DFT results

Ca2MgAg4In3 (space group P-4m2) by PBEsol+D3(BJ) → calculated band gap 0.00 eV
Pt6NiBi (space group P4/mmm) by DFT-PBEsol → magnetic moment 0.16 μB per atom
americium oxychloride (AmOCl) (space group P4/nmm), +2.25% uniaxial strain along [110], other dimensions held by DFT-HSE06 → largest spin moment on one atom 5.442 μB
CoPt5Zn4 (space group P4/mmm), +1% biaxial strain in the (001) plane by DFT-r2SCAN → strain normal to the (001) plane -1.262 %
Pd9HfPb2 (space group P-3m1) by PET-OMat-S (machine-learned potential) → elastic constant C44 47.30 GPa, Poisson's ratio (Hill average) 0.326, longitudinal speed of sound in a polycrystal 4.005 km/s, transverse speed of sound in a polycrystal 2.033 km/s, elastic Debye temperature 264.0 K
BiSO (space group I4/mmm) by DFT-r2SCAN → lattice constant a 3.932 Å, lattice constant c 14.68 Å, density 7.525 g/cm³, mean distance to the nearest neighbour 2.249 Å
V2Cr2Al5 (space group Immm), +2% biaxial strain in the (001) plane, other dimensions held by DFT-r2SCAN → density of states within about 0.2 eV of the Fermi level 0.567 states/eV per atom, spin polarisation near the Fermi level -38.98 %, largest spin moment on one atom 3.320 μB, energy relative to the unstrained cell 12.55 meV/atom, mean in-plane stress, positive in tension 4.277 GPa
Zn4Sb2S (space group I4/mmm) by PET-MAD-S 1.6 (machine-learned potential) → formation energy 0.09 eV per atom
CaZrN2 (space group P4/nmm) by MGGAC → median energy of the optical transitions 6.395 eV
C2H12In2N2 (space group P21/c) by r2SCAN+D3(BJ) → formation energy -0.02 eV per atom
LaNiSnGe2 (space group I4mm) by SevenNet-l3i5 (machine-learned potential) → lowest optical phonon at the zone centre (negative if imaginary) 58.21 cm⁻¹
HfPdFeGa (space group F-43m) by MACE-MPA-0 (machine-learned potential) (remark: not the ground state) → longitudinal speed of sound in a polycrystal 4.120 km/s, transverse speed of sound in a polycrystal 1.928 km/s, elastic Debye temperature 261.7 K